Computed values

Calculations on triclinic LaB2O4Cl in P-1 with r2SCAN+rVV10 yield a ΔHf of -3.00 eV/atom.
Calculations on monoclinic Ag2CuFeO4 in P2/m with r2SCAN+U with the gap of HSE06, with independent particles yield a k_film(248 nm) of 1.58 and a film n at 248 nm of 2.73.